Calculated properties

r²SCAN+rVV10 predicts that a vacuum-separated ZrO<sub>2</sub> (111) slab containing 5 cation layers and constructed from the monoclinic structure (space group P21/c) (3 HCl adsorbed on each surface per 49 Å² cell) (remark: not checked against measurements) has an average bond length d of surface Cl atoms with 1 cation neighbor of 2.52 Å, a mean q<sub>Bader</sub> of surface Cl bound to 1 cation of -0.69 e, a mean cation–Cl bond length for 2-coordinate Cl at the surface of 2.71 Å, a mean net Bader charge of surface Cl coordinated to 2 metal atoms of -0.69 e, a mean cation–O bond length for 3-coordinate O at the surface of 2.11 Å and a mean net Bader charge of surface O coordinated to 3 metal atoms of -1.29 e.